[transition-state theory on PBEsol with r2SCAN+rVV10's prefactor] single Cu adatom at an A-type step on Cu(111) with 50% Si in the edge row, at every other site (remark: the same calculation in r2SCAN+rVV10 missed its lab check on barriers; the added element's arrangement is assumed; only a scale, as the barrier is under 3 kT): adatom jump rate per path on the terrace at 100 °C = 1.2e+11 s⁻¹, adatom jump rate per path on the terrace at 250 °C = 2.7e+11 s⁻¹, adatom jump rate per path on the terrace at 400 °C = 4.2e+11 s⁻¹
[RPBE//rev-vdW-DF2] CH3CH(CH3)CH3(ads) on Al3Ti(110) with Al termination (remark: the same calculation in rev-vdW-DF2 missed its lab check): E_ads (negative if bound) = 0.15 eV, energy of formation from CH4(g) and H2(g) = 2.51 eV
[scalar-relativistic r2SCAN] He–Pt pair (neutral atoms, isolated), lowest-energy electronic state found: relative energy E_rel of the second-lowest vs. the lowest electronic configuration found at 2.6 Å = 0.02 eV
[DFT-r2SCAN] ZrHfO4 (No. 7), Ga-on-Hf substitution (GaHf), net magnetization 1 μB (q = 0), 0 μB (q = -1) (remark: the same atoms are lower as another defect; the host also self-traps holes; such energies were too low in their lab check): vertical photoionisation energy for hole release from charge state 0 = 1.35 eV
[CCSD(T)//ωB97X-D3(BJ)] cleavage of the IrO–F bond in gas-phase IrOF (remark: not checked against measurements; some of this molecule's thresholds have a large triples correction; a ground state's spin is unsure): bond dissociation energy at 0 K = 5.52 eV
[PBEsol (partly with r2SCAN force constants) + T-matrix and Boltzmann transport] diamond cubic Si (Fd-3m), Zn on Si's site, charge -2, no free-carrier scattering (remark: the same calculation in r2SCAN missed its lab check on dopants that give free carriers): critical defect density nc for a 10% loss of lattice thermal conductivity (LTC) at 300 K = 6.5e+18 cm^-3, critical defect density nc for a 50% loss of lattice thermal conductivity (LTC) at 300 K = 1.6e+20 cm^-3
[transition-state theory on r2SCAN+rVV10] amorphous WO3 with 4.1 OH per nm² (a model of tungsten's native oxide), carrying the product of O-H* + MoO2Cl2 → O-MoO2Cl* + HCl, reaction MoO2Cl* + H2 → MoHO2* + HCl, in-plane cell area 1.46 nm², pressure of the gas 10 Pa (remark: not checked against measurements; a lower path may exist; one patch of a glass that a learned potential made; the precursor's own reaction is doubtful): log10 of net reaction events per site per second at 150 °C, disregarding competing reactions = -13.4, log10 of net reaction events per site per second at 250 °C, disregarding competing reactions = -10.3, log10 of net reaction events per site per second at 350 °C, disregarding competing reactions = -8.3, log10 of net reaction events per site per second at 450 °C, disregarding competing reactions = -6.8
[PBEsol ΔSCF on r2SCAN+rVV10 geometries] amorphous HfO2 with 6.7 OH groups/nm², F atom (bonded to Hf of the surface; accepting an H bond from O) of reacted HF (split into F (on Hf) and H (on O)), adsorbed at an areal density of 0.84/nm² (remark: not checked against measurements; one small patch, and a learned potential made the glass; other products may be lower): F 1s XPS chemical shift referenced to the F atom bonded to H in the free HF molecule = -5.55 eV
[DFT-r2SCAN] Ni at the Ru(0001)/β-Si3N4(0001) coincidence interface, one solute per 1.58 nm² of interface, lattice-matched at 25:3 surface cells with a 30° twist, mismatch strain of 2.6% and 2.6% taken up by Si3N4 (remark: this method missed its lab check; an idealized interface, with no sites tried inside the Si3N4; includes a transfer of charge that parted faces wouldn't have): ΔW_sep per solute atom (Rice-Wang), solute on the Si3N4 fracture surface, negative for embrittlement = 0.89 eV, segregation-induced change in W_sep per unit area (solute staying on the Si3N4 fracture surface) = 0.09 J/m^2
[detailed balance with unit sticking on r2SCAN+rVV10//rev-vdW-DF2] SiHF3/Rh(211) (remark: the same calculation in rev-vdW-DF2 missed its lab check on binding energies; some starts fell apart, so it may be short-lived; the slab's lower magnetic state isn't used): log10 k_des (s⁻¹) at 200 °C = 11.7, log10 k_des (s⁻¹) at 300 °C = 12.1, log10 k_des (s⁻¹) at 400 °C = 12.5
[ωB97X-D3(BJ)] gaseous NbF⁻, quartet, anion of: niobium monofluoride (remark: a ground state's spin is unsure): Nb partial atomic charge (Hirshfeld) = -0.62 e, F partial atomic charge (Hirshfeld) = -0.38 e, Hirshfeld ρs(Nb) = 2.95, Hirshfeld ρs(F) = 0.05
[LAK on r2SCAN geometries] amorphous InGaZnO4 with a low mass density of 4.75 g cm⁻³, O atom (bonded to 2 In and 1 Zn; 3.67 Å from the defect) at an O vacancy holding one H (charge -1; as H on metal; the missing O was bonded to 1 In, 1 Ga and 2 Zn; nearest metals Zn at 1.7 Å, Ga at 2.0 Å, Zn at 2.3 Å, In at 2.5 Å and Zn at 3.2 Å) (remark: such values missed their lab check; a learned potential made the glass; it may ionize in a larger cell; metals trap two of the electrons, and in HSE06 such forms are almost never as stable as charge +1): electric quadrupole coupling constant C_Q of the O-17 nucleus = -5.07 MHz